## Ni₆CoGe₄ [P3m1], neutral germanium-site vacancy (next to 10 Ni), supercell size: 33 atoms
HISS results
density of states within about 0.4 eV of the Fermi energy: 0.361 states/eV per atom

## Al₂Pd₈Sb [C2/m]
DFT-PBEsol results
density of states within about 0.4 eV of the Fermi energy: 0.427 states/eV per atom

## Ca4Cu [P-1], Ag substituting for Cu, 1 in 6
rMS-RPBEl results
density of states within about 0.4 eV of the Fermi energy: 0.916 states/eV per atom

## Ga6NAs4Sb [Cm], neutral Ga interstitial, 36-atom cell
DFT-r2SCAN results
density of states within about 0.4 eV of the Fermi energy: 0.131 states/eV per atom

## Hf3Co2Au3 [P-62m], Li substituting for Au, 1 in 9
DFT-HSE06 results
density of states within about 0.4 eV of the Fermi energy: 0.399 states/eV per atom

## HfNbMo2N4 [P3m1], neutral Nb vacancy, 32-atom cell
r2SCAN+SOC results
density of states within about 0.4 eV of the Fermi energy: 0.461 states/eV per atom

## Ga₂Pd₅YLa [P4/mmm]
DFT-PBEsol results
density of states within about 0.4 eV of the Fermi energy: 0.508 states/eV per atom

## NbSrO₃ [I4/mcm]
LAK results
density of states within about 0.4 eV of the Fermi energy: 0.283 states/eV per atom

## Sn₃FeLa [I4mm], nickel at the iron position, 1 out of 5
DFT-r2SCAN results
density of states within about 0.4 eV of the Fermi energy: 0.515 states/eV per atom

## Zr₅S₈ [R3̄m]
BEEF-vdW results
remark: doubtful
density of states within about 0.4 eV of the Fermi energy: 0.436 states/eV per atom

## InTi₂N MAX phase, hydrogen at the nitrogen position, 1 out of 8
DFT-r2SCAN results
density of states within about 0.4 eV of the Fermi energy: 0.551 states/eV per atom

## CuSrSb [P4/nmm]
DFT-HSE06 results
density of states within about 0.4 eV of the Fermi energy: 0.064 states/eV per atom

## Sc3O [P6322], neutral Sc vacancy, 24-atom cell
DFT-r2SCAN results
density of states within about 0.4 eV of the Fermi energy: 1.143 states/eV per atom

## PdSrP [P6̄m2], neutral interstitial palladium, supercell size: 24 atoms
DFT-PBEsol results
remark: doubtful
density of states within about 0.4 eV of the Fermi energy: 0.428 states/eV per atom

## Ga₇PdY₂ [P4̄m2]
DFT-PBEsol results
density of states within about 0.4 eV of the Fermi energy: 0.315 states/eV per atom

## WNb₂Si₆ [C222]
mBEEF results
density of states within about 0.4 eV of the Fermi energy: 0.292 states/eV per atom

## fluorite-type neptunium dihydride, lanthanum at the neptunium position, 1 out of 8
DFT-PBEsol results
remark: not the ground state
density of states within about 0.4 eV of the Fermi energy: 1.352 states/eV per atom
DOS spin polarization near E_F: 75.21 %
total spin magnetic moment of the cell: 27.51 μ_B
largest on-site spin moment: 3.015 μ_B

## TaNbWAl9 [Fmm2], Si substituting for Al (next to 8 Al, 2 Nb, 1 Ta and 1 W), 1 in 27
r2SCAN-L results
density of states within about 0.4 eV of the Fermi energy: 0.352 states/eV per atom

## Al₄TaHf [F4̄3m], scandium at the hafnium position, 1 out of 4
revTPSS results
density of states within about 0.4 eV of the Fermi energy: 0.419 states/eV per atom

## L12 Pt₃Fe, zirconium at the iron position, 1 out of 8
DFT-r2SCAN results
remark: not the ground state
density of states within about 0.4 eV of the Fermi energy: 0.724 states/eV per atom
DOS spin polarization near E_F: -28.94 %
total spin magnetic moment of the cell: 34.76 μ_B
largest on-site spin moment: 3.641 μ_B

## AuRhHf₄ [P4/mmm], neutral antisite hafnium on the rhodium sublattice, supercell size: 24 atoms
DFT-r2SCAN results
density of states within about 0.4 eV of the Fermi energy: 0.793 states/eV per atom

## Sn₃ZrS₅Te₃ [P3m1], iodine at the sulfur position (site 1 of 5), 1 out of 15
DFT (LDA) results
density of states within about 0.4 eV of the Fermi energy: 0.295 states/eV per atom

## NiRh₂ScB [P4/mmm], neutral nickel-site vacancy, supercell size: 30 atoms
r2SCAN+rVV10 results
density of states within about 0.4 eV of the Fermi energy: 0.206 states/eV per atom

## Ga₄Pd₂RuCa [R3̄m]
HSEsol results
density of states within about 0.4 eV of the Fermi energy: 0.287 states/eV per atom

## A15 trivanadium silicide [Pm3̄n], lead at the silicon position, 12.5% Pb-doped
DFT-HSE06 results
density of states within about 0.4 eV of the Fermi energy: 0.671 states/eV per atom

## Si₅C₇ [Pmm2]
r2SCAN+D3(BJ) results
density of states within about 0.4 eV of the Fermi energy: 0.107 states/eV per atom

## RhHfP [P31m], neutral antisite hafnium on the rhodium sublattice, supercell size: 27 atoms
SG4 results
density of states within about 0.4 eV of the Fermi energy: 0.470 states/eV per atom

## Al₃RhRu₂ [P4/mmm], neutral aluminum-site vacancy (next to 4 Rh and 4 Ru), supercell size: 24 atoms
DFT-PBEsol results
density of states within about 0.4 eV of the Fermi energy: 0.732 states/eV per atom

## AlBa₂ [P6̄2m], tin at the aluminum position (3-fold site), 11.1% Sn-doped
MS-B86bl results
density of states within about 0.4 eV of the Fermi energy: 1.107 states/eV per atom

## AlCu₃La₂ [P6₃/mmc]
HSE12s results
density of states within about 0.4 eV of the Fermi energy: 0.389 states/eV per atom

## TiNbSi4 [C2/m], neutral Si vacancy (next to 1 Nb, 4 Si and 3 Ti), 36-atom cell
BEEF-vdW results
density of states within about 0.4 eV of the Fermi energy: 0.355 states/eV per atom

## YSi₂ (yttrium disilicide) [P6/mmm], magnesium at the silicon position, 1 out of 16
DFT-r2SCAN results
density of states within about 0.4 eV of the Fermi energy: 0.450 states/eV per atom